{"compound": "AgTi₂ZrN", "space_group": "P4/mmm", "system": "under uniaxial strain of +2% in the [110] direction, other dimensions fixed", "method": "PBEsol", "lowest zone-centre optic mode frequency (negative when imaginary) [1/cm]": 115.5}
{"compound": "Sn₃ZnO₄", "space_group": "Pmm2", "method": "LDA", "lowest zone-centre optic mode frequency (negative when imaginary) [1/cm]": 65.82}
{"compound": "ordered W₀.₇₅Mo₀.₂₅Se₂", "space_group": "P-6m2", "system": "(0001) plane strained biaxially by -2.4%", "method": "r²SCAN+rVV10", "lowest zone-centre optic mode frequency (negative when imaginary) [1/cm]": 15.53}
{"compound": "LiNbO3-type magnesium titanium trioxide", "system": "uniaxial [0001] strain of -0.5%", "method": "r²SCAN", "lowest zone-centre optic mode frequency (negative when imaginary) [1/cm]": 254.0, "Tr(κ_L)/3 at 300 K [W/m·K]": 13.24, "in-plane (⊥ c) lattice thermal conductivity at 300 K [W/m·K]": 13.31, "lattice contribution to the c-axis thermal conductivity at 300 K [W/m·K]": 13.09, "average κ_L at 300 K (isotopically pure) [W/m·K]": 13.40, "lab value": "unstrained MgTiO3 (R-3): thermal conductivity 6.7 W/(m K) (ceramic, 298 K, 1.7% porosity), thermal conductivity 7.53 W/(m K) (commercial dielectric ceramic grade)"}